{"formula": "fluorinated α-Al2O3(0001), θ(F) = 15.3 nm⁻²", "case": "reaction Al* + F* + Zn(C2H5)2(g) → Al(C2H5)* + ZnF(C2H5)(g) at a top Al atom (originally bonded to 3 O and 3 F), 1.37 nm² cell", "xc": "HSE06-D3(BJ)//r²SCAN+rVV10", "remark": "not checked against measurements", "energy change on ligand uptake [eV]": 1.82}